DFT results

RbHgCl2F (P21/m) was studied in r2SCAN+rVV10, where its conduction-band density-of-states effective mass equals 0.56 m_e, its effective DOS Nc (T = 300 K) equals 1.1e+19 cm⁻³, its gap to the next-higher conduction band equals 0.83 eV, its hole mass equals 3.9 m_e, its hole density-of-states effective mass equals 7.3 m_e and its hole effective density of states (Nv) at room temperature equals 5e+20 cm⁻³.

Within r2SCAN+U+rVV10, Br8Li3MnNa3 (#166) is found to have a conduction-band density-of-states effective mass of 8.3 m_e, an effective DOS Nc (T = 300 K) of 6e+20 cm⁻³, an energy separation to the next conduction band of the same spin of 0.00 eV, a hole mass of 2.0 m_e, a hole density-of-states effective mass of 2.9 m_e and a hole effective density of states (Nv) at room temperature of 1.2e+20 cm⁻³.

monoclinic tridymite (SiO2) (Cc) was studied in r2SCAN, where its conduction-band density-of-states effective mass equals 0.55 m_e, its effective DOS Nc (T = 300 K) equals 1e+19 cm⁻³, its gap to the next-higher conduction band equals 0.07 eV, its hole mass equals 6.2 m_e, its hole density-of-states effective mass equals 4.4 m_e and its hole effective density of states (Nv) at room temperature equals 2.3e+20 cm⁻³.

C3H6AuIN2S (#14) was studied in r2SCAN+rVV10, where its conduction-band density-of-states effective mass equals 8.8 m_e, its effective DOS Nc (T = 300 K) equals 6.6e+20 cm⁻³, its gap to the next-higher conduction band equals 0.00 eV, its hole mass equals 0.73 m_e, its hole density-of-states effective mass equals 1.6 m_e and its hole effective density of states (Nv) at room temperature equals 5.1e+19 cm⁻³.

NpO5Sr2 (#15) was studied in r2SCAN, where its conduction-band density-of-states effective mass equals 11 m_e, its effective DOS Nc (T = 300 K) equals 9e+20 cm⁻³, its energy separation to the next conduction band of the same spin equals 0.00 eV, its hole density-of-states effective mass equals 40 m_e, its hole effective density of states (Nv) at room temperature equals 6.3e+21 cm⁻³ and its splitting between the top valence band and the next same-spin band equals 0.00 eV.

Within r2SCAN+rVV10, Br6CaInPu (#163) is found to have a conduction-band density-of-states effective mass of 13 m_e, an effective DOS Nc (T = 300 K) of 1.1e+21 cm⁻³, an energy separation to the next conduction band of the same spin of 0.00 eV, an exchange splitting between the conduction band minima of the two spin channels of 1.66 eV, a hole density-of-states effective mass of 15 m_e and a hole effective density of states (Nv) at room temperature of 1.5e+21 cm⁻³.

Within r2SCAN+rVV10, Br6ErMgTl (#163) is found to have a conduction-band density-of-states effective mass of 0.94 m_e, an effective DOS Nc (T = 300 K) of 2.3e+19 cm⁻³, a gap to the next-higher conduction band of 0.07 eV, a hole mass of 0.87 m_e, a hole density-of-states effective mass of 0.85 m_e and a hole effective density of states (Nv) at room temperature of 2e+19 cm⁻³.

Within r2SCAN, Gd2LiO6Os (#14) is found to have a conduction-band density-of-states effective mass of 10 m_e, an effective DOS Nc (T = 300 K) of 8.2e+20 cm⁻³, an energy separation to the next conduction band of the same spin of 0.00 eV, a hole mass of 10 m_e, a hole density-of-states effective mass of 11 m_e and a hole effective density of states (Nv) at room temperature of 9.5e+20 cm⁻³.